Computed values

Task: estimate the r2SCAN result for LaY5Mg4 (P4/mmm).
Answer: resistivity times mean free path along worst axis 28.8 ×10⁻¹⁶ Ω m² and spin polarisation of current 2 %

Task: estimate the r2SCAN result for HP-LaPtSn.
Answer: resistivity times mean free path along worst axis 73.5 ×10⁻¹⁶ Ω m²

Task: estimate the r2SCAN result for CaPd6Bi (P4/mmm).
Answer: resistivity times mean free path along worst axis 23.3 ×10⁻¹⁶ Ω m²

Task: estimate the r2SCAN result for tetragonal MgTi2NiPt2Zn2 (P-4m2, #115).
Answer: resistivity times mean free path along worst axis 62.3 ×10⁻¹⁶ Ω m²

Task: estimate the r2SCAN result for tetragonal Zr4IrCu (P4/mmm, #123).
Answer: resistivity times mean free path along worst axis 29.6 ×10⁻¹⁶ Ω m² and spin polarisation of current 4 %

Q: What does r2SCAN give for MoCrRh6 (P4/mmm)?
A: The resistivity times mean free path along worst axis is 7.79 ×10⁻¹⁶ Ω m² and the spin polarisation of current is 7 %.

Q: What does r2SCAN give for orthorhombic Hf3Zr3Sn2 (Pmmm, #47)?
A: The resistivity times mean free path along worst axis is 16.2 ×10⁻¹⁶ Ω m².

Q: What does r2SCAN give for tetragonal NiCu4Zn4 (I4/mmm, #139)?
A: The resistivity times mean free path along worst axis is 8.00 ×10⁻¹⁶ Ω m².

Task: estimate the r²SCAN+rVV10 result for monoclinic Ba6RhF (C2/m, #12).
Answer: resistivity times mean free path along worst axis 47.1 ×10⁻¹⁶ Ω m² and spin polarisation of current 10 %

Task: estimate the r2SCAN result for monoclinic LaAu9Ga3 (C2/m, #12).
Answer: resistivity times mean free path along worst axis 19.1 ×10⁻¹⁶ Ω m²

Q: What does r²SCAN+rVV10 give for tetragonal La2YBi3 (I4/mmm, #139)?
A: The resistivity times mean free path along worst axis is 147 ×10⁻¹⁶ Ω m².

Task: estimate the r2SCAN result for hexagonal ZrCoP (P63/mmc, #194).
Answer: resistivity times mean free path along worst axis 15.1 ×10⁻¹⁶ Ω m²

Task: estimate the r2SCAN result for rhombohedral Zn12InGa7 (R-3m, #166).
Answer: resistivity times mean free path along worst axis 14.6 ×10⁻¹⁶ Ω m²

Q: What does r2SCAN give for monoclinic LaAu3Si2 (C2/m, #12)?
A: The resistivity times mean free path along worst axis is 36.9 ×10⁻¹⁶ Ω m².

Q: What does r2SCAN give for Ni4RhPt5 (P4/mmm)?
A: The resistivity times mean free path along worst axis is 9.29 ×10⁻¹⁶ Ω m² and the spin polarisation of current is 21 %.

Q: What does r2SCAN give for monoclinic Sr3Pd2Ge4 (C2/m, #12)?
A: The resistivity times mean free path along worst axis is 147 ×10⁻¹⁶ Ω m².

Q: What does r2SCAN give for Ta4Nb3Mo4 (C2/m)?
A: The resistivity times mean free path along worst axis is 9.04 ×10⁻¹⁶ Ω m².

Q: What does r2SCAN give for tetragonal LaNbGe (P4/nmm, #129)?
A: The resistivity times mean free path along worst axis is 81.0 ×10⁻¹⁶ Ω m² and the spin polarisation of current is 24 %.

Q: What does r2SCAN give for tetragonal La2NiAl7 (I41md, #109)?
A: The resistivity times mean free path along worst axis is 40.1 ×10⁻¹⁶ Ω m².

Q: What does r2SCAN give for orthorhombic Sr2Rh4Bi3 (Cmce, #64)?
A: The resistivity times mean free path along worst axis is 27.9 ×10⁻¹⁶ Ω m².

Task: estimate the r2SCAN result for tetragonal Ti4VRu5 (P4/mmm, #123).
Answer: resistivity times mean free path along worst axis 30.7 ×10⁻¹⁶ Ω m²

Task: estimate the r2SCAN result for tetragonal Sr2RhCu3Sn4 (P-4m2, #115).
Answer: resistivity times mean free path along worst axis 63.2 ×10⁻¹⁶ Ω m²

Q: What does r2SCAN give for Ca2Ir2GeSi (P4mm)?
A: The resistivity times mean free path along worst axis is 19.6 ×10⁻¹⁶ Ω m².

Q: What does r2SCAN give for HfMnRh6 (P4/mmm)?
A: The resistivity times mean free path along worst axis is 11.6 ×10⁻¹⁶ Ω m².